Calculations on the point defect Ni$_{\mathrm{Si}}$ (site 2 of 2) in 4H-CSi (on 1 of 16 sublattice sites) with MS1 (remark: doubtful: it includes the strain energy of another functional's geometry) yield an energy of substitution of 4.17 eV. Calculations on a slab model of the (0001) surface of Ag$_{3}$Mg (slab thickness of about 7 Å) with HISS yield a WF of 4.29 eV. Calculations on the point defect Ta$_{\mathrm{Ti}}$ in PtS$_{4}$Ti in P$\bar{3}$m1 (on 1 of 4 sublattice sites) with SCAN (remark: doubtful: it includes the strain energy of another functional's geometry) yield an energy of substitution of 1.06 eV. Calculations on a (001)-oriented GeSc surface in Pnma (10.8 Å thick film) with HSE06 (remark: doubtful: it includes the strain energy of another functional's geometry) yield a specific surface energy of 1.71 J/m2. With BEEF-vdW, we obtain for the point defect H$_{\mathrm{i}}^{0}$ in GaSc$_{3}$Zn$_{2}$ in P4/mmm (24-atom simulation cell, with respect to the elemental phases) (remark: doubtful: it includes the strain energy of another functional's geometry) a formation energy of 0.03 eV. With HISS, we obtain for the point defect v$_{\mathrm{Si}}^{0}$ in PtSiY$_{2}$ in Amm2 (cell size N$_{atoms}$ = 24) a mean density of states in a window of roughly ±0.4 eV centred on E$_{F}$ of 0.365 states/eV per atom. With optB88-vdW, we obtain for the point defect S$_{\mathrm{Se}}$ (next to 1 Ir and 2 Sn) in IrSe$_{4}$Sn in C2/m (on 1 of 24 sublattice sites) a mean density of states in a window of roughly ±0.4 eV centred on E$_{F}$ of 0.605 states/eV per atom. Calculations on a (100)-oriented NiPt$_{2}$Zn surface in I4/mmm (5.8 Å thick film) with HSE06 yield a computed bandgap energy of 0.00 eV. Calculations on a (001)-oriented LaRhSi surface in P2$_{1}$3 (9.5 Å thick film) with r²SCAN+D3(BJ)+SOC yield a specific surface energy of 1.68 J/m2. Calculations on the (100) surface of Ga5N2P2As in Imm2 (3.6 Å film) with HISS (remark: doubtful: it includes the strain energy of another functional's geometry) yield a specific surface energy of 0.62 J/m2. Calculations on BaPdSr$_{3}$ in I4mm with r²SCAN+SOC (remark: doubtful: it includes the strain energy of another functional's geometry) yield a ΔE$_{f}$ of -0.30 eV atom⁻¹. With HSE06, we obtain for S$_{3}$SiSr in Pm$\bar{3}$m a computed bandgap energy of 0.00 eV.